{"formula": "Hg8SeTe7", "sg": "Pmm2", "case": "-1.2% biaxial strain in the (001) plane", "xc": "r2SCAN meta-GGA", "strain-induced change in total energy [meV per atom]": 1.130, "average in-plane normal stress (+ tensile, − compressive) [GPa]": -0.446}
{"formula": "high tridymite (SiO2)", "case": "[11-20]–[0001] shear strain: +0.75%", "xc": "PBEsol+D3", "strain-induced change in total energy [meV per atom]": 0.128, "τ [GPa]": 0.317}
{"formula": "MgZrCo2", "sg": "Fm-3m", "case": "+4.5% biaxial strain in the (110) plane", "xc": "EAM (force field)", "strain-induced change in total energy [meV per atom]": 36.63, "average in-plane normal stress (+ tensile, − compressive) [GPa]": 7.227}
{"formula": "triclinic In4Ag4Se5S3", "sg": "P1", "case": "(001) in-plane biaxial strain of +2%", "xc": "DFT (PBEsol)", "strain-induced change in total energy [meV per atom]": 4.643, "average in-plane normal stress (+ tensile, − compressive) [GPa]": 1.476}
{"formula": "V7Rh", "sg": "I4/mmm", "case": "-2% biaxial strain in the (001) plane", "xc": "MACE-MPA-0 (machine-learned potential)", "strain-induced change in total energy [meV per atom]": 10.69, "average in-plane normal stress (+ tensile, − compressive) [GPa]": -6.370}
{"formula": "orthorhombic GeSi5", "sg": "C222", "case": "(001) in-plane biaxial strain of +3%", "xc": "rSCAN", "strain-induced change in total energy [meV per atom]": 19.42, "average in-plane normal stress (+ tensile, − compressive) [GPa]": 4.862}
{"formula": "Mo3WTe8", "sg": "Imm2", "case": "-1.6% uniaxial strain along [100]", "xc": "rev-vdW-DF2", "strain-induced change in total energy [meV per atom]": 2.604, "stress along the uniaxial loading direction (positive for tension) [GPa]": -2.051}
{"formula": "Pb5CdSe3Te3", "sg": "P3m1", "case": "-1.5% biaxial strain in the (11-20) plane", "xc": "PET-MAD-S 1.6 (machine-learned potential)", "strain-induced change in total energy [meV per atom]": 2.605, "average in-plane normal stress (+ tensile, − compressive) [GPa]": -0.924}
{"formula": "trigonal VTiCSi", "sg": "P-3m1", "case": "-0.8% [0001] uniaxial strain", "xc": "PET-OMAD-S (machine-learned potential)", "strain-induced change in total energy [meV per atom]": 0.665, "stress along the uniaxial loading direction (positive for tension) [GPa]": -2.197}
{"formula": "tetragonal Co4Ag", "sg": "I4/m", "case": "(001) in-plane biaxial strain of +1.5%", "xc": "EAM (force field)", "strain-induced change in total energy [meV per atom]": 1.188, "average in-plane normal stress (+ tensile, − compressive) [GPa]": 0.921}
{"formula": "Co3CuAl3", "sg": "R3m", "case": "-1.5% uniaxial strain along [0001]", "xc": "EAM (force field)", "remark": "doubtful: it relaxed to a cell whose proportions differ from the given one's by over 8%", "strain-induced change in total energy [meV per atom]": 1.360, "stress along the uniaxial loading direction (positive for tension) [GPa]": -2.182}
{"formula": "Sr2RhCoSi2", "sg": "P-4m2", "case": "+3.6% biaxial strain in the (001) plane", "xc": "r2SCAN meta-GGA", "remark": "doubtful", "strain-induced change in total energy [meV per atom]": 26.58}
{"formula": "Ba4SiGe3", "sg": "Cm", "case": "-0.8% uniaxial strain along [010]", "xc": "MACE-MPA-0 (machine-learned potential)", "strain-induced change in total energy [meV per atom]": 0.300, "stress along the uniaxial loading direction (positive for tension) [GPa]": -0.363}
{"formula": "triclinic SnAg2BaSe3Te", "sg": "P1", "case": "(001) in-plane biaxial strain of -1%", "xc": "SevenNet-0 (machine-learned potential)", "strain-induced change in total energy [meV per atom]": 0.588, "average in-plane normal stress (+ tensile, − compressive) [GPa]": -0.306}
{"formula": "Ba2Pd6GaAs", "sg": "R-3m", "case": "-1.5% uniaxial strain along [0001]", "xc": "HSE06 hybrid DFT", "strain-induced change in total energy [meV per atom]": 0.951, "stress along the uniaxial loading direction (positive for tension) [GPa]": -0.890}
{"formula": "rhombohedral NiPtSr2O6", "sg": "R-3", "case": "(11-20) in-plane biaxial strain of -0.5%", "xc": "SevenNet-l3i5 (machine-learned potential)", "strain-induced change in total energy [meV per atom]": 0.282, "average in-plane normal stress (+ tensile, − compressive) [GPa]": -0.699}